Computed values

At the LDA level, Sb4Sn3Y [Pm-3m] (remark: doubtful: the cell and its end members may not have kept one structure) shows a ΔH_mix relative to SnSb (Fm-3m) and YSb (Fm-3m) of 103.0 meV/atom.